Calculations on Ru₃Cu₂ (space group R-3m) with DFT (PBEsol) yield an elastic constant C33 of 412.8 GPa, an elastic constant C44 of 89.77 GPa, a Poisson's ratio (Hill average) of 0.311, a longitudinal speed of sound in a polycrystal of 5.943 km/s, a transverse speed of sound in a polycrystal of 3.110 km/s and an elastic Debye temperature of 442.4 K.
Calculations on ScCo₂Ga₄ (space group R-3m) with DFT (PBEsol) yield an elastic constant C33 of 194.9 GPa, an elastic constant C44 of 45.78 GPa, a Poisson's ratio (Hill average) of 0.335, a longitudinal speed of sound in a polycrystal of 5.177 km/s, a transverse speed of sound in a polycrystal of 2.581 km/s and an elastic Debye temperature of 355.2 K.
Calculations on Nb₆CuP₂ (space group P-62m) with DFT (PBEsol) yield an elastic constant C33 of 298.1 GPa, an elastic constant C44 of 93.22 GPa, a Poisson's ratio (Hill average) of 0.379, a longitudinal speed of sound in a polycrystal of 5.908 km/s, a transverse speed of sound in a polycrystal of 2.606 km/s and an elastic Debye temperature of 350.1 K.
With hybrid DFT (HSE06), we obtain for PtNi2CuRu4 (space group P4mm) an elastic constant C33 of 328.4 GPa, an elastic constant C44 of 176.4 GPa, a Poisson's ratio (Hill average) of 0.306, a longitudinal speed of sound in a polycrystal of 5.829 km/s, a transverse speed of sound in a polycrystal of 3.081 km/s and an elastic Debye temperature of 439.7 K.
Calculations on TaRu2Al5 (space group I4/mmm) (at 6 GPa) with DFT (PBEsol) yield an elastic constant C33 of 234.3 GPa, an elastic constant C44 of 113.6 GPa, a Poisson's ratio (Hill average) of 0.269, a longitudinal speed of sound in a polycrystal of 6.322 km/s, a transverse speed of sound in a polycrystal of 3.555 km/s and an elastic Debye temperature of 486.3 K.
With hybrid DFT (HSE06), we obtain for LaAsO₃ (space group R3m) an elastic constant C33 of 40.77 GPa, an elastic constant C44 of 13.10 GPa, a Poisson's ratio (Hill average) of 0.390, a longitudinal speed of sound in a polycrystal of 4.179 km/s, a transverse speed of sound in a polycrystal of 1.778 km/s and an elastic Debye temperature of 218.8 K.
Calculations on Sc2FeAl4Ga2 (space group I4/mmm) (on the lattice of Sc2FeAl4Si2) with DFT (r2SCAN) yield an elastic constant C33 of 216.6 GPa, an elastic constant C44 of 43.17 GPa, a Poisson's ratio (Hill average) of 0.272, a longitudinal speed of sound in a polycrystal of 6.590 km/s, a transverse speed of sound in a polycrystal of 3.687 km/s and an elastic Debye temperature of 479.4 K.
Calculations on Hg₂MgTe₃ (space group I4/mmm) with DFT (PBEsol) yield an elastic constant C33 of 78.78 GPa, an elastic constant C44 of 15.92 GPa, a Poisson's ratio (Hill average) of 0.318, a longitudinal speed of sound in a polycrystal of 3.174 km/s, a transverse speed of sound in a polycrystal of 1.641 km/s and an elastic Debye temperature of 182.7 K.